Computed values

Crystal; Symmetry; Theory; Remark; Result
scandium carbide (Sc2C); P-3m1, no. 164; DFT-r2SCAN; the magnetic order is undecided; absolute value of the spin polarization at EF 42 %
lanthanum cobalt carbide (LaCoC); P4_2/mmc, no. 131; DFT-r2SCAN; -; absolute value of the spin polarization at EF 0.0 %
lanthanum actinium chromium sulfide (LaAcCrS4); I4mm, no. 107; r²SCAN+rVV10; -; "absolute value of the spin polarization at EF 0.0 %; ferromagnetic stabilization energy relative to the lowest competing magnetic order -68.6 meV per magnetic atom"
intermetallic SrCa2; I4/mmm, no. 139; DFT-r2SCAN; the magnetic order is undecided; "absolute value of the spin polarization at EF 6 %; ferromagnetic stabilization energy relative to the lowest competing magnetic order 0.0 meV per magnetic atom"
Ti3Sn; Cmcm; DFT-r2SCAN; -; absolute value of the spin polarization at EF 0.0 %
intermetallic FeIr3; I4/mmm, no. 139; DFT-r2SCAN; -; absolute value of the spin polarization at EF 1 %